Computed values

1. amorphous InGaZnO4 of low density (4.75 g/cm³), O atom (bonded to 2 Ga and 1 Zn; 3.32 Å from the defect) at an O vacancy holding two H (charge 0; as two H on metals; the missing O was bonded to 2 In and 1 Zn; nearest metals In at 2.1 Å, In at 2.5 Å, Zn at 2.5 Å, Zn at 2.6 Å and Zn at 3.7 Å): LAK on r²SCAN geometries (remark: such values missed their lab check; a learned potential made the glass) C_Q(¹⁷O) 4.41 MHz